Q: What does r²SCAN give for the (116) surface of YNiGa3Ge in I4mm (no spin)?
A: The surface energy σ is 1.00 J m⁻².

Q: What does r2SCAN+U give for Ti15InO32 in Amm2 (remark: the magnetic order is undecided)?
A: The net magnetization is 0.02 Bohr magnetons per atom.

Q: What does r²SCAN give for BaZrN2 in P4/nmm?
A: The net magnetization is 0.00 Bohr magnetons per atom.

Q: What does r²SCAN give for Co2FeMn in P4/mmm?
A: The E_f is -0.20 eV/atom.

Q: What does r2SCAN+rVV10 give for CaBaSi in Pnma?
A: The modulus of rigidity is 21 GPa and the modulus of elasticity in tension is 52 GPa.

Q: What does r²SCAN give for V16AlSi14As17 in Cmm2?
A: The V/N is 14.4 Å³ per atom.

Task: estimate the r²SCAN result for TaRbN2 in Pna21.
Answer: E_f -1.11 eV/atom

Task: estimate the r²SCAN result for a (101)-oriented surface of MoSb2S in P-1.
Answer: surface energy σ 0.42 J m⁻²

Q: What does r²SCAN give for Fe3Y2Si6 in P-3m1?
A: The net magnetization is 0.00 Bohr magnetons per atom.

Task: estimate the r²SCAN result for a (112)-oriented surface of CoMnP in Pnma.
Answer: workfunction 4.42 eV

Task: estimate the r²SCAN result for the (001) surface of Ba6Ir5Te16 in C2/m.
Answer: surface energy σ 0.14 J m⁻²

Task: estimate the r2SCAN+D4 result for Bi3Se4 in R-3m.
Answer: mass density 7.62 g/cc, decomposition energy (negative if stable) 78 meV/atom and N(EF) 0.38 per eV per atom

Q: What does r²SCAN give for a (101)-oriented surface of Na7EuBe8SiO32As7 in I-4?
A: The surface energy σ is 0.73 J m⁻².

Q: What does BEEF-vdW, on RPBE's structures give for the (110) surface of CaPtSi in P213 (slab: large)?
A: The ΔE_CO* (BEEF-vdW) is -1.06 eV.

Q: What does r2SCAN+rVV10 give for InGa3S5 in P1?
A: The modulus of rigidity is 18 GPa and the modulus of elasticity in tension is 44 GPa.

Task: estimate the r2SCAN+rVV10 result for the (0001) surface of Sc3Hf4N8 in R-3m.
Answer: workfunction 5.68 eV

Q: What does r²SCAN give for C54 titanium digermanide in Fddd?
A: The mass density is 6.76 g/cc, the cohesive energy Ec is 4.54 eV/atom and the N(EF) is 0.33 per eV per atom.
Experimentally, it has a density of 6.69 g/cm³ (TiSi2 type, X-ray).

Q: What does r2SCAN+rVV10 give for a (100)-oriented surface of Al2MgTe3Se in Aem2?
A: The surface energy σ is 0.54 J m⁻².

Task: estimate the HSE06, with the vacuum from r2SCAN+rVV10 result for a (010)-oriented surface of Al2Tl4SiTe2S5 in P-1.
Answer: IP (HSE06) 4.41 eV and electron affinity χ calculated with HSE06 2.90 eV

Q: What does r²SCAN give for Ni12TaGe3 in P4/mmm?
A: The V/N is 11.3 Å³ per atom.

Q: What does r²SCAN give for Cd2Ti2O in P-3m1?
A: The K0 is 117 GPa.

Q: What does r2SCAN+rVV10 give for Zr3C2 in P-3m1?
A: The net magnetization is 0.00 Bohr magnetons per atom.

Q: What does r²SCAN give for a (0001)-oriented surface of Re3VSc2 in R-3m?
A: The workfunction is 2.82 eV.

Task: estimate the r²SCAN result for In3AgBa2 in Cm (remark: the magnetic order is undecided).
Answer: net magnetization 0.06 Bohr magnetons per atom

Q: What does r²SCAN give for BeB16N16 in P3m1?
A: The V/N is 5.9 Å³ per atom.

Task: estimate the r²SCAN result for Au3Ti3C2 in P63/mmc.
Answer: V/N 14.0 Å³ per atom

Q: What does r²SCAN give for a (211)-oriented surface of ZnNiAs in Pnma (treated as non-magnetic)?
A: The workfunction is 4.68 eV.

Q: What does r²SCAN give for GeNb6O16 in C2/c?
A: The E_f is -2.75 eV/atom.

Q: What does PBEsol, at the ground state's structure give for BEL in C2/c?
A: The estimated EC − E_5d(Ce³⁺) is 0.35 eV.

Task: estimate the r²SCAN result for the (10-13) surface of hexagonal Co2Ge in P63/mmc (remark: perhaps lowered by a distortion).
Answer: surface energy σ 1.46 J m⁻²

Q: What does r²SCAN give for Ag3LaO6 in P21/m?
A: The V/N is 13.7 Å³ per atom.

Q: What does HSE give for Cu2ZnGeO4 in P2/c?
A: The net magnetization is 0.00 Bohr magnetons per atom.